DFT results

Si0.625Cr0.375Se2 (space group No. 14), random substitutional alloy / r2SCAN+rVV10 / average sphere-integrated spin moment magnitude per Cr atom 2.26 μ_B / average sphere-integrated spin moment magnitude per Se atom 0.07 μ_B
RhIn0.25Mn0.75 (space group No. 221), random substitutional alloy / r2SCAN / average sphere-integrated spin moment magnitude per Rh atom 0.14 μ_B / average sphere-integrated spin moment magnitude per Mn atom 3.95 μ_B
Pb0.75Mn0.25S (space group No. 225), random substitutional alloy / r2SCAN+rVV10 / average sphere-integrated spin moment magnitude per Mn atom 4.37 μ_B
Cu3VAsO8 (space group No. 2), random substitutional alloy / r2SCAN / average sphere-integrated spin moment magnitude per Cu atom 0.67 μ_B / average sphere-integrated spin moment magnitude per O atom 0.05 μ_B
V0.75Mn0.25O2 (space group No. 62), random substitutional alloy / r2SCAN+U / average sphere-integrated spin moment magnitude per Mn atom 2.78 μ_B / average sphere-integrated spin moment magnitude per V atom 0.81 μ_B / average sphere-integrated spin moment magnitude per O atom 0.05 μ_B
V2.25Ti0.75O5 (space group No. 2), random substitutional alloy / r2SCAN+U (remark: The cell didn't keep the structure that is given, since the atoms of one kind of site moved 0.08 Å together, so its values are those of a distorted form) / average sphere-integrated spin moment magnitude per V atom 1.43 μ_B / average sphere-integrated spin moment magnitude per Ti atom 0.08 μ_B
Ni0.75Fe0.25CO3 (space group R-3c), random alloy / r2SCAN+U / average sphere-integrated spin moment magnitude per Ni atom 1.72 μ_B / average sphere-integrated spin moment magnitude per Fe atom 3.48 μ_B
Sn0.762W0.238S2 (space group No. 164), random substitutional alloy / r2SCAN+rVV10 / average sphere-integrated spin moment magnitude per W atom 0.12 μ_B
Sn0.857Cr0.143Se2 (space group No. 164), random substitutional alloy / r2SCAN+rVV10 / average sphere-integrated spin moment magnitude per Cr atom 2.84 μ_B
LaV0.75Fe0.25O3 (space group No. 14), random substitutional alloy / r2SCAN+U / average sphere-integrated spin moment magnitude per Fe atom 3.96 μ_B / average sphere-integrated spin moment magnitude per V atom 1.49 μ_B / average sphere-integrated spin moment magnitude per O atom 0.05 μ_B
LuV0.375Ni0.625O3 (space group Pnma), random alloy / r2SCAN+U / average sphere-integrated spin moment magnitude per Ni atom 1.65 μ_B / average sphere-integrated spin moment magnitude per V atom 0.37 μ_B
YMo0.75Mn0.25B4 (space group No. 55), random substitutional alloy / r2SCAN / average sphere-integrated spin moment magnitude per Mn atom 1.70 μ_B / average sphere-integrated spin moment magnitude per Mo atom 0.12 μ_B
Gd2Ti1.5Sn0.5O7 (space group Fd-3m), random alloy / r2SCAN / average sphere-integrated spin moment magnitude per Gd atom 6.83 μ_B
Ni0.75Cu2.25Pt (space group No. 221), random substitutional alloy / r2SCAN / average sphere-integrated spin moment magnitude per Ni atom 0.83 μ_B / average sphere-integrated spin moment magnitude per Pt atom 0.11 μ_B
Al0.867V0.133Sb (space group No. 216), random substitutional alloy / r2SCAN+rVV10 / average sphere-integrated spin moment magnitude per V atom 2.07 μ_B
V0.125Sn0.875O2 (space group No. 65), random substitutional alloy / r2SCAN+U (remark: The cell didn't keep the structure that is given, since the atoms of one kind of site moved 0.13 Å together, so its values are those of a distorted form) / average sphere-integrated spin moment magnitude per V atom 0.81 μ_B
Y0.5Gd0.5TiO3 (space group No. 62), random substitutional alloy / r2SCAN+U / average sphere-integrated spin moment magnitude per Gd atom 6.82 μ_B / average sphere-integrated spin moment magnitude per Ti atom 0.67 μ_B
Sc0.5Hf0.5CoGe (space group No. 62), random substitutional alloy / r2SCAN / average sphere-integrated spin moment magnitude per Sc atom 0.10 μ_B / average sphere-integrated spin moment magnitude per Hf atom 0.08 μ_B / average sphere-integrated spin moment magnitude per Co atom 0.81 μ_B
CoSnTa (space group No. 140), random substitutional alloy / r2SCAN / average sphere-integrated spin moment magnitude per Co atom 0.44 μ_B
CaV0.75Sn0.25O3 (space group No. 62), random substitutional alloy / r2SCAN+U / average sphere-integrated spin moment magnitude per V atom 0.77 μ_B
Hf0.625Nb0.375O2 (space group No. 14), random substitutional alloy / r2SCAN / average sphere-integrated spin moment magnitude per Nb atom 0.42 μ_B
Cr0.5Ti0.5B2 (space group No. 191), random substitutional alloy / r2SCAN / average sphere-integrated spin moment magnitude per Cr atom 1.87 μ_B
Fe0.25Rh0.75Ga3 (space group P42/mnm), random alloy / r2SCAN / average sphere-integrated spin moment magnitude per Fe atom 1.12 μ_B
Ni0.5Cu0.5Nb2O6 (space group No. 60), random substitutional alloy / r2SCAN+U / average sphere-integrated spin moment magnitude per Cu atom 0.71 μ_B / average sphere-integrated spin moment magnitude per Ni atom 1.70 μ_B